Calculated properties

* bare (0001)-oriented cobalt surface, F atom (in F5W; bonded to W, and to Co of the surface; F-W 2.01 Å, F-surface Co 2.09 Å; one of 2 alike) of the adsorbed product of the step WF6 → WF5* + F*, areal coverage of 1.19 per square nanometer: PBEsol ΔSCF on r2SCAN+rVV10 geometries (remark: its lab check passed, but had no case like this; the product may have lower forms) F 1s BE (vs. EF, one-point calibration to experiment) 683.95 eV